Computed values

V3WSe8 in Cm
functional: r2SCAN+U+rVV10 and PBEsol+U
effective e33 along the optimum direction: 0.84 C m⁻²
longitudinal piezoelectric d constant maximised over direction: 6.5 pC/N
maximum shear piezoelectric coefficient d: 12.2 pC/N
magnitude of the hydrostatic piezoelectric coefficient dh: 5.6 pC/N
largest longitudinal open-circuit electric field per unit uniaxial stress: 36.7 mV m/N
maximum thickness-mode electromechanical coupling coefficient k_t²: 1.6 %

VAlCa₂O₅ in Cm, no. 8
functional: r2SCAN+U and HSE06
ε(0): 14

VMnCuS₄ in Imma, no. 74, at 600 K
functional: r²SCAN
frequency at which the normalised accumulated lattice thermal conductivity reaches 50%: 45 1/cm
frequency at which the normalised accumulated lattice thermal conductivity reaches 90%: 114 1/cm

yttrium(III) selenide (Y₂Se₃) in Fddd, no. 70
functional: r2SCAN + spin-orbit coupling
Sa (undoped, 900 K): -376 μV/K
intrinsic Seebeck coefficient along the b axis at 900 K: -362 μV/K
Sc (undoped, 900 K): -315 μV/K

low-temperature phase manganese bismuth
functional: r²SCAN
F_vib including zero-point energy at 50 K: 19 meV/atom
F_vib including zero-point energy at 100 K: 12 meV/atom
F_vib including zero-point energy at 200 K: -17 meV/atom
F_vib including zero-point energy at 298 K: -58 meV/atom
F_vib including zero-point energy at 600 K: -226 meV/atom
F_vib including zero-point energy at 1000 K: -509 meV/atom

germanium monosulfide (GeS) in Imm2, no. 44
functional: r2SCAN+rVV10
closest Ge–S contact distance: 2.42 angstrom

chalcocyanite (copper(II) sulfate), at 600 K
functional: r²SCAN
a-axis κph within one 100 nm crystallite: 1.6 W m⁻¹ K⁻¹
κL ∥ b (within one 100 nm grain): 1.4 W m⁻¹ K⁻¹
c-axis lattice thermal conductivity of a single 100 nm grain: 1.2 W m⁻¹ K⁻¹

lutetium oxybromide (LuOBr) in P4/nmm, no. 129, hole transport
functional: r2SCAN + spin-orbit coupling
Seebeck coefficient (1e+18 cm⁻³ doping, 600 K): 693 μV/K
Seebeck coefficient (1e+19 cm⁻³ doping, 600 K): 495 μV/K
Seebeck coefficient (1e+20 cm⁻³ doping, 600 K): 302 μV/K
Seebeck coefficient (1e+21 cm⁻³ doping, 600 K): 132 μV/K

molybdenum(III) oxide (Mo₂O₃) in R-3c, no. 167, at 300 K
functional: r2SCAN+U
a-axis κph within one 100 nm crystallite: 12 W m⁻¹ K⁻¹
κL ∥ b (within one 100 nm grain): 12 W m⁻¹ K⁻¹
c-axis lattice thermal conductivity of a single 100 nm grain: 19 W m⁻¹ K⁻¹

Mg₄B₆O₁₂Se in I-43m, no. 217, at 300 K
functional: r²SCAN
third-order anharmonic force in classically sampled thermal configurations as a percent of the harmonic force: 12
% of heat-carrying phonon scattering from 4ph processes: 4
percentage of lattice thermal conductivity from wave-like tunnelling: 4

VGaZnO₄ in C2/m, no. 12
functional: r2SCAN+U
F_vib including zero-point energy at 50 K: 68 meV/atom
F_vib including zero-point energy at 100 K: 67 meV/atom
F_vib including zero-point energy at 200 K: 60 meV/atom
F_vib including zero-point energy at 298 K: 46 meV/atom
F_vib including zero-point energy at 600 K: -34 meV/atom
F_vib including zero-point energy at 1000 K: -195 meV/atom

InSn2Br5 in I4/mcm, holes
functional: r2SCAN + spin-orbit coupling
(S²σ/τ)_max at T = 300 K: 22 ×10¹⁰ W/(m K² s)
(S²σ/τ)_max at T = 600 K: 31 ×10¹⁰ W/(m K² s)
(S²σ/τ)_max at T = 900 K: 33 ×10¹⁰ W/(m K² s)